At the TASK level, Ni on Si's site near the interface of pseudomorphic Si0.75Ge0.25 on Si(001) (1.9 Å into the Si from interface 1, Si coordination 4) (remark: one site in one model; shallow levels aren't counted) shows a most stable defect charge state with the Fermi energy at the valence-band maximum of Si₀.₇₅Ge₀.₂₅ of 0.00 e and a q (E_F at Si₀.₇₅Ge₀.₂₅ CBM) of -2 e.